[ωB97M-V/SMD//B3LYP-D4] WO3 model cluster WO2(OH)-OWO2OH at the second transition state of its tungsten–oxygen bond scission by NH3 in aqueous medium, 3 further explicit waters, etchant at 1 mol/L, a path on which the metal first binds the new group; at this point: W-O breaks: W-O Wiberg bond order (bond to the leaving group) = 0.06, intrinsic atomic orbital charge on the leaving O = -0.72 e
[ωB97M-V/SMD//B3LYP-D4] first intermediate species in the mechanism by which HF2⁻ splits the W–O linkage of WO2(OH)–OWO2OH (a molecular cluster model of WO3) in water, 6 further explicit waters, etchant at 1 mol/L, a path on which the metal first binds the new group; at this point: with the bond whole and a new group other than water on the metal: W-O Wiberg bond order (bond to the leaving group) = 0.88, intrinsic atomic orbital charge on the central W = 2.10 e, intrinsic atomic orbital charge on the leaving O = -0.81 e, W-F Wiberg bond order (new bond) = 0.58